* subsurface O interstitial in Ir(111), O: 1.7 at./nm², strongest-binding site 2.15–4.3 Å deep: r2SCAN+rVV10 on rescaled rev-vdW-DF2 geometries (remark: the same calculation in rev-vdW-DF2 missed its lab check on pure metals) ΔE_abs of O vs. gas-phase H2O − H2 (negative = exothermic) 4.56 eV, relative energy (on-surface oxygen taken as zero) 4.09 eV
* N-doped m-Hf0.5Zr0.5O2 (P21/c), 3.12% of anion sites substituted, with 1.56% compensating O vacancies, no applied stress, one SQS realization with cell contents Hf16Zr16O61N2: DFT-r2SCAN (remark: not checked against measurements) energy referenced to the polar Pca21 structure -65.4 meV per formula unit
* methylated amorphous SiO2 with 2.8 Si-CH3/nm² and 1.4 OH/nm² (model of SiOCH), full inhibitor layer of butyl(dimethylamino)dimethylsilane (bound by SiMe2(nBu)(NMe2) + H* → SiC6H15* + C2H7N), 1.45 nm² slab cell, inhibitor loading 0.7 molecules/nm²: r2SCAN+rVV10 (remark: another form might fill its gaps; one patch of a glass that a learned potential made; the slab may have a lower form) E_HOMO − E_vac of the slab -6.58 eV, lowest unoccupied eigenvalue of the slab, aligned to the vacuum level -1.23 eV
* α-calcium, no grain boundaries, completely diffuse surface scattering, orientation average: RPBE + a Boltzmann size-effect model (remark: not checked against measurements) 295 K resistivity of a square nanowire, 5 nm × 5 nm cross-section 30.7 uOhm cm, 295 K resistivity of a square nanowire, 10 nm × 10 nm cross-section 18.7 uOhm cm, 295 K resistivity of a square nanowire, 20 nm × 20 nm cross-section 12.6 uOhm cm, 295 K resistivity of a square nanowire, 50 nm × 50 nm cross-section 8.83 uOhm cm
* cubic diamond (carbon), F_i migration, path: the lowest for long-range travel, charge +1: DFT-r2SCAN (remark: a change of spin could lower the barrier) migration energy ΔEm 3.27 eV
* polar orthorhombic ZrO2 (space group Pca2_1) with 12.5% of the cations replaced by Lu and 12.5% by Nb, fully relaxed (zero stress), one Zr24Lu4Nb4O64 SQS realization, single ferroelectric domain, Voigt axes 1 ∥ long lattice vector and 3 ∥ P counted from fluorite: DFT (LDA) (remark: not checked against measurements) piezoelectric charge coefficient (d33) -3.5 pm/V, piezoelectric charge coefficient (d31) -1.7 pm/V, piezoelectric charge coefficient (d32) -2.6 pm/V, piezoelectric charge coefficient (d15) -2.5 pm/V, piezoelectric charge coefficient (d24) 10.0 pm/V, piezoelectric strain coefficient d33,f of a laterally clamped film, along c -4.99 pm/V
* H2 adsorbed on CH2CHCHCH2-precovered Ru(0001) with 2.0 CH2CHCHCH2 per nm², periodic surface cell of 1.02 square nanometres: r2SCAN+rVV10//rev-vdW-DF2 (remark: the same calculation in rev-vdW-DF2 missed its lab check on clean surfaces; an adsorbed state may be short-lived; it may split as it lands) E_ads − E_ads(clean surface), positive if weaker 0.16 eV
* gas-phase reaction AlH2Br → AlH + HBr: transition-state theory on r2SCAN-D4//PBE0-D3(BJ) (remark: not checked against measurements; the saddle lies below the separated products) log10[k∞(200 °C)/s⁻¹] -16.4, log10[k∞(300 °C)/s⁻¹] -10.7, log10[k∞(400 °C)/s⁻¹] -6.8
* bare bixbyite In2O3(111), reaction In* + MoF6(g) → [1 Mo in In's place, with 3 F adsorbed]* + InF3(g) at a top In atom (originally bonded to 5 O), 1.78 nm² cell: ωB97M-V//r2SCAN+rVV10 (remark: not checked against measurements) calculated reaction energy of the conversion reaction -1.43 eV
* gas-phase reaction [Ti(NH2)4]2 → 2 Ti(NH2)4: r2SCAN-D4//PBE0-D3(BJ) (remark: not checked against measurements) dissociation enthalpy ΔH at 298 K 97.2 kJ/mol
* vacant O site with 2 N occupying 2 adjacent O sites, near the amorphous Al2O3/amorphous InGaZnO4 interface, at a depth of 1.2 Å in amorphous Al2O3 from interface 1: DFT-r2SCAN (remark: one site in one model; the glass itself may hold the carrier; the defect moves or rebonds away from this site; includes a wider rearrangement of the stack; the same calculation in HSE06 missed its lab check) ε(+3/0) − E_VBM, a-InGaZnO4 0.70 eV
* gaseous ZnCl2(AsH3), name: (arsine)dichlorozinc: PBE0-D3(BJ)//ωB97X-D3(BJ) (remark: not checked against measurements) IE_v 10.01 eV, vertical first electron affinity 0.27 eV, adiabatic electron affinity EA_ad 0.92 eV, vertical electron detachment energy of the anion 2.28 eV
* (2,4-dimethylpentadienyl)(ethylcyclopentadienyl)ruthenium adsorbed on bare Co(0001), coverage 0.68 per nm², reacted: split into RuC14H19 (on Co) and H (on Co), 1 Ru-C and 1 C-H bonds opened: vdW-DF2 (remark: the same calculation in r2SCAN+rVV10 missed its lab check; other products may be lower) adsorption energy with surface reaction, referenced to the gas-phase molecule (exothermic negative) -0.14 eV
* S in place of one Ir atom 4.4 Å below the Al/Ir-terminated IrAl(110) surface: rev-vdW-DF2 (remark: this method missed its lab check on pure metals) S_Ir defect formation energy with chemical potentials from gas-phase H2S minus H2 for S and the elemental solid for Ir 3.52 eV
* H-covered Si(001)-2×1, band of the bend of SiH bonded to three Si (4 modes per cell) at the reacting site after the step H* + H* → H2(g) (with one atom from each of two neighbouring top atoms that aren't dimerised (SiH-H and SiH-H); each site atom also has an outer H), 2.4 nm² cell: rev-vdW-DF2 (remark: not checked against measurements; the product may have lower forms) IIR per cell (E ⊥ surface) 0.5 km/mol
* gaseous IF, name: iodine monofluoride: binary-encounter-Bethe (BEB) theory on Hartree-Fock orbitals with an ωB97M-V threshold (remark: not checked against measurements) electron-impact ionisation rate coefficient for Maxwellian electrons at kT = 2 eV 2.2e-16 m³/s, electron-impact ionisation rate coefficient for Maxwellian electrons at kT = 3 eV 1.7e-15 m³/s, electron-impact ionisation rate coefficient for Maxwellian electrons at kT = 5 eV 9.9e-15 m³/s, electron-impact ionisation rate coefficient for Maxwellian electrons at kT = 10 eV 4.6e-14 m³/s